Relaxed structures from a DFT study of the reaction InMe3 → InMe2* + Me* (dissociative adsorption) on bare monoclinic WO3(001)

They can include metastable forms and reference structures, such as a clean host or a free molecule. Learned potentials proposed many of the starting structures, and made any amorphous part.

A slab (C3H9InO96W32), relaxed in r2SCAN+rVV10 with the first 64 atoms held:
141
Lattice="10.4162 0 0 -0.0416 10.4161 0 0 0 32.5" pbc="T T F"
O 4.424 1.112 6
O 9.318 1.441 6.007
O 9.612 6.32 6
O 4.089 6.649 6.007
W 4.149 1.048 7.661
W 9.277 1.123 7.662
O 8.126 4.812 7.746
O 2.88 4.854 7.699
W 4.048 6.331 7.662
W 9.336 6.256 7.661
O 2.897 10.02 7.746
O 8.067 10.062 7.699
O 2.665 2.281 7.782
O 5.561 5.127 7.781
O 7.852 7.489 7.782
O 0.332 10.335 7.781
O 7.857 2.3 8.171
O 0.109 2.528 8.24
O 5.28 2.561 8.194
O 0.368 5.108 8.168
O 2.628 7.508 8.171
O 5.297 7.737 8.24
O 0.051 7.769 8.194
O 5.555 10.316 8.168
W 1.564 3.659 8.407
W 6.673 3.763 8.408
W 6.751 8.867 8.407
W 1.444 8.971 8.408
O 9.296 0.739 9.964
O 3.805 1.02 9.976
O 4.067 5.947 9.964
O 8.992 6.228 9.976
O 1.916 3.687 10.095
O 6.723 4.072 10.104
O 7.103 8.895 10.095
O 1.494 9.281 10.104
W 4.215 0.994 11.665
W 9.344 1.102 11.664
O 0.459 2.131 11.727
O 5.624 2.179 11.667
O 8.207 2.538 11.728
O 0.05 4.708 11.725
W 9.402 6.203 11.665
W 4.115 6.31 11.664
O 5.646 7.339 11.727
O 0.395 7.387 11.667
O 2.979 7.746 11.728
O 5.237 9.916 11.725
O 3.039 2.491 12.233
O 5.211 4.751 12.222
O 2.626 5.152 12.223
O 8.226 7.699 12.233
O -0.018 9.959 12.222
O 7.813 10.36 12.223
W 1.601 3.622 12.293
W 6.707 3.694 12.293
O 7.883 5.107 12.284
W 6.788 8.83 12.293
W 1.478 8.902 12.293
O 2.654 10.315 12.284
O 4.554 1.029 13.857
O 9.432 1.367 13.868
O 9.741 6.237 13.857
O 4.203 6.575 13.868
O 6.746 3.258 13.988
O 1.213 3.592 13.993
O 1.512 8.451 13.978
O 6.394 8.804 13.989
W 9.489 0.915 15.548
W 4.143 0.975 15.547
W 9.334 6.202 15.55
O 2.725 2.132 15.627
O 3.071 4.718 15.565
O 8.323 4.668 15.622
O 5.756 5.087 15.615
W 4.249 6.131 15.552
O 7.905 7.341 15.604
O 3.097 9.864 15.586
O 8.262 9.931 15.571
O 0.531 10.294 15.584
O 7.966 2.088 16.114
O 5.302 2.502 16.106
W 6.824 3.499 16.147
O 0.491 5.132 16.107
O 2.737 7.289 16.131
O 0.064 7.708 16.114
O 5.679 10.344 16.109
O 0.139 2.452 16.169
W 1.544 3.635 16.183
O 5.315 7.66 16.164
W 1.596 8.712 16.161
W 6.729 8.837 16.179
O 9.516 0.556 17.712
O 3.85 0.907 17.703
O 4.261 5.744 17.705
O 9.032 6.147 17.722
O 1.932 3.626 17.891
O 6.864 3.846 17.898
O 7.124 8.796 17.87
O 1.629 9.132 17.859
W 4.195 0.939 19.395
W 9.472 0.851 19.413
W 4.231 6.112 19.393
W 9.389 6.185 19.41
O 3.09 7.597 19.465
O 5.658 2.101 19.589
O 8.309 2.338 19.578
O 0.431 7.337 19.555
O 0.183 4.754 19.7
O 5.372 9.953 19.682
O 0.459 2.084 19.785
O 5.636 7.281 19.763
W 6.864 3.544 19.948
O 3.112 2.379 20.014
O 5.386 4.708 20.009
W 1.608 3.534 20.143
O 8.052 4.976 20.082
O 8.284 7.548 20.074
W 1.659 8.736 20.074
O 0.188 9.934 20.082
O 2.847 10.213 20.13
O 8.034 10.227 20.074
O 2.798 5.136 20.171
W 6.792 8.759 20.21
O 6.884 3.104 21.734
O 1.755 8.248 21.739
O 1.461 3.635 21.862
O 6.57 8.798 21.891
H 6.225 1.187 22.093
H 9.7 6.988 22.234
H 9.641 5.186 22.276
H 7.942 1.488 22.43
In 1.81 6.004 22.417
C 6.937 1.916 22.491
H 4.386 6.781 22.473
H 4.295 5.007 22.685
C 10.111 6.082 22.681
C 3.862 5.964 22.977
H 6.698 2.15 23.527
H 9.898 6.121 23.751
H 3.977 6.107 24.051

A slab (C3H9InO96W32), relaxed in r2SCAN+rVV10 with the first 64 atoms held:
141
Lattice="10.4162 0 0 -0.0416 10.4161 0 0 0 32.5" pbc="T T F"
O 4.424 1.112 6
O 9.318 1.441 6.007
O 9.612 6.32 6
O 4.089 6.649 6.007
W 4.149 1.048 7.661
W 9.277 1.123 7.662
O 8.126 4.812 7.746
O 2.88 4.854 7.699
W 4.048 6.331 7.662
W 9.336 6.256 7.661
O 2.897 10.02 7.746
O 8.067 10.062 7.699
O 2.665 2.281 7.782
O 5.561 5.127 7.781
O 7.852 7.489 7.782
O 0.332 10.335 7.781
O 7.857 2.3 8.171
O 0.109 2.528 8.24
O 5.28 2.561 8.194
O 0.368 5.108 8.168
O 2.628 7.508 8.171
O 5.297 7.737 8.24
O 0.051 7.769 8.194
O 5.555 10.316 8.168
W 1.564 3.659 8.407
W 6.673 3.763 8.408
W 6.751 8.867 8.407
W 1.444 8.971 8.408
O 9.296 0.739 9.964
O 3.805 1.02 9.976
O 4.067 5.947 9.964
O 8.992 6.228 9.976
O 1.916 3.687 10.095
O 6.723 4.072 10.104
O 7.103 8.895 10.095
O 1.494 9.281 10.104
W 4.215 0.994 11.665
W 9.344 1.102 11.664
O 0.459 2.131 11.727
O 5.624 2.179 11.667
O 8.207 2.538 11.728
O 0.05 4.708 11.725
W 9.402 6.203 11.665
W 4.115 6.31 11.664
O 5.646 7.339 11.727
O 0.395 7.387 11.667
O 2.979 7.746 11.728
O 5.237 9.916 11.725
O 3.039 2.491 12.233
O 5.211 4.751 12.222
O 2.626 5.152 12.223
O 8.226 7.699 12.233
O -0.018 9.959 12.222
O 7.813 10.36 12.223
W 1.601 3.622 12.293
W 6.707 3.694 12.293
O 7.883 5.107 12.284
W 6.788 8.83 12.293
W 1.478 8.902 12.293
O 2.654 10.315 12.284
O 4.554 1.029 13.857
O 9.432 1.367 13.868
O 9.741 6.237 13.857
O 4.203 6.575 13.868
O 6.743 3.251 13.976
O 1.198 3.595 13.99
O 1.516 8.465 13.981
O 6.402 8.803 14.002
W 4.138 1.01 15.547
O 3.059 4.71 15.535
W 4.232 6.115 15.547
W 9.47 0.925 15.551
O 2.705 2.134 15.59
O 8.325 4.673 15.618
O 5.744 5.084 15.61
W 9.339 6.203 15.55
O 7.906 7.342 15.612
O 3.096 9.882 15.619
O 8.257 9.921 15.574
O 0.518 10.298 15.618
O 7.967 2.079 16.109
O 5.293 2.493 16.101
O 0.492 5.136 16.117
O 2.743 7.294 16.12
O 0.071 7.708 16.105
W 6.717 8.835 16.149
O 5.679 10.327 16.112
O 0.128 2.456 16.173
W 6.828 3.512 16.175
W 1.532 3.632 16.174
O 5.325 7.655 16.173
W 1.6 8.724 16.173
O 9.485 0.578 17.728
O 3.836 0.963 17.701
O 4.22 5.707 17.694
O 9.044 6.151 17.724
O 1.957 3.607 17.871
O 6.869 3.863 17.875
O 7.124 8.799 17.887
O 1.63 9.092 17.884
W 9.477 0.868 19.429
W 4.195 0.953 19.39
W 4.236 6.057 19.385
W 9.386 6.122 19.415
O 3.102 7.565 19.549
O 0.185 4.708 19.629
O 0.427 7.301 19.65
O 5.669 7.253 19.634
O 5.369 9.92 19.555
O 0.488 2.065 19.735
O 5.655 2.077 19.67
O 8.321 2.32 19.703
W 6.815 8.734 19.938
O 3.115 2.376 20.032
O 5.364 4.707 20.048
O 8.267 7.551 20.043
O 8.003 10.206 20.033
W 1.615 3.521 20.136
O 8.068 4.974 20.107
O 2.773 5.11 20.146
W 1.658 8.72 20.103
O 0.181 9.93 20.096
O 2.864 10.201 20.13
W 6.861 3.495 20.199
O 6.459 8.868 21.741
O 1.421 3.634 21.849
O 1.757 8.294 21.785
O 6.858 3.236 21.875
H 9.694 7.017 22.243
H 6.634 0.423 22.323
H 9.611 5.213 22.251
H 4.951 10.122 22.338
In 1.792 6.013 22.391
H 4.365 6.779 22.375
C 6.012 9.94 22.546
H 4.289 5.021 22.682
C 10.096 6.096 22.667
C 3.851 5.987 22.927
H 6.132 9.663 23.593
H 9.894 6.108 23.74
H 3.974 6.189 23.991
